Simulation summary

Compound & Space group & System & Method & Remark & Formation energy [eV per atom] \\
\hline
BaSrZr$_3$O$_8$ & Cm & - & r2SCAN meta-GGA & - & -3.55 \\
Y$_2$Ni$_2$Si & Immm & - & mBEEF & doubtful: it includes the strain energy of another functional's geometry & -0.65 \\
C$_6$GeSi$_5$ & P3m1 & - & GGA-PBEsol & - & 0.45 \\
SnVS$_3$Se & Pm & - & BEEF-vdW & doubtful: it includes the strain energy of another functional's geometry & -0.52 \\
TaV2W2Si10 & I4/mmm & - & MACE-MPA-0 (machine-learned potential) & - & -0.41 \\
cubic Laves phase ZrNi$_2$ & - & - & mBEEF & - & -0.43 \\
MoWIr4Cd2 & P4/mmm & - & r2SCAN meta-GGA & - & -0.17 \\
LiPdAu3C6N6 & P312 & - & vdW-DF3-opt2 & doubtful: it includes the strain energy of another functional's geometry & 0.36 \\
TaSi2C3 & P3m1 & - & PET-MAD-S 1.6 (machine-learned potential) & doubtful: it includes the strain energy of another functional's geometry & 0.49 \\
SnSc$_6$Te$_{10}$ & R$\bar{3}$m & - & rVV10 & - & -1.03 \\
In$_6$PBi$_2$Sb$_3$ & Cm & - & DFT-LDA & doubtful: it includes the strain energy of another functional's geometry & -0.02 \\
Al$_{4}$Cu$_{2}$NbTa & C2, No. 5 & - & GGA-PBEsol & - & -0.14 \\
MoRh & Pmma & - & SOGGA & - & -0.21 \\
Mg$_6$Pd$_8$ZnCd & Cmmm & - & r2SCAN meta-GGA & - & -0.68 \\
Hg$_2$ZnS$_3$ & P$\bar{3}$m1 & - & DFT-LDA & - & -0.31 \\
CdPb$_3$SSe$_3$ & Imm2 & Imm2 ordering, 50% unlike pairs & DFT-LDA & doubtful: it includes the strain energy of another functional's geometry & -0.47 \\
Ge$_4$SSe$_2$Te & R3m & - & r2SCAN+rVV10+SOC & - & -0.15 \\
Y$_2$Ag$_2$Ga$_3$ & C2/m & - & HSE06 hybrid DFT & - & -0.50 \\
ScAlBr$_6$ & Fm$\bar{3}$m & - & PET-MAD-S 1.6+D3(BJ) (machine-learned potential) & - & -1.55 \\
Ti3C & Cmcm & - & r2SCAN meta-GGA & - & -0.43 \\
Al2Ga2N2PAs & Amm2 & Amm2 order with 50% unlike pairs & GGA-PBEsol & - & -0.44 \\
Hf2STe3 & P-3m1 & - & rev-vdW-DF2 & - & -1.02 \\
Hf2Mn3Fe & R-3m & - & r2SCAN meta-GGA & doubtful: it includes the strain energy of another functional's geometry & -0.08 \\
Ca$_2$ZrTaO$_6$ & Fm$\bar{3}$m & - & SevenNet-l3i5 (machine-learned potential) & - & -2.91 \\
Au$_4$CuIn$_4$ & I$\bar{4}$2m & - & GGA-PBEsol & - & -0.11 \\
Li$_2$Ba$_2$PBi & P$\bar{6}$m2 & - & GGA-PBEsol & - & -0.88 \\
Lu$_2$Sc$_3$GaN$_6$ & Pm & - & HSE06 hybrid DFT & - & -1.66 \\
Cd$_3$Hg$_2$ZnTe$_6$ & Cm & - & GGA-PBEsol & - & -0.30 \\
Y$_2$RePt$_3$Si$_4$ & P$\bar{4}$m2 & - & GGA-PBEsol & - & -1.03 \\
Pb$_4$SnS$_3$Te$_2$ & R3m & - & mBEEF & doubtful: it includes the strain energy of another functional's geometry & -0.43 \\
AgAsSe & P2$_1$/m & - & MS0 & doubtful: it includes the strain energy of another functional's geometry & 0.00 \\
Ti$_2$CrRuN$_4$ & P$\bar{6}$m2 & - & WC & doubtful: it includes the strain energy of another functional's geometry & -0.76 \\